We ran PBE on tetragonal CaCuO<sub>2</sub> (P4/mmm, tetragonal) (+3.6% biaxial strain parallel to (001)) and found that its density of electronic states g(E) within roughly 0.2 eV on either side of the Fermi level is 0.249 states/eV per atom, its average band velocity magnitude at E<sub>F</sub> is 5.116 10⁵ m/s, its E<sub>strain</sub> is 38.45 meV atom⁻¹ and its mean in-plane stress σ<sub>∥</sub> (positive = tensile) is 12.98 GPa.

We ran r²SCAN on Ti2SiGe (P2/m) and found that its density of electronic states g(E) within roughly 0.2 eV on either side of the Fermi level is 0.489 states/eV per atom.

When cubic CuAl (Pm-3m, cubic) is calculated with AM05, the density of electronic states g(E) within roughly 0.2 eV on either side of the Fermi level is 0.322 states/eV per atom and the average band velocity magnitude at E<sub>F</sub> is 8.848 10⁵ m/s.

We ran PBEsol on rhombohedral ordered Sn<sub>0.4</sub>Ge<sub>0.2</sub>Si<sub>0.4</sub> (R3m, rhombohedral) (+2% biaxial strain in (0001), no Poisson relaxation) and found that its density of electronic states g(E) within roughly 0.2 eV on either side of the Fermi level is 0.045 states/eV per atom, its E<sub>strain</sub> is 9.257 meV atom⁻¹ and its mean in-plane stress σ<sub>∥</sub> (positive = tensile) is 2.803 GPa.